DFT results

Rb2MnZr3O2F12 (space group Imm2) by r2SCAN+U+rVV10 -> formation energy -3.67 eV per atom
PtSi2 (space group P4/mmm) by DFT (r2SCAN) -> formation energy -0.02 eV per atom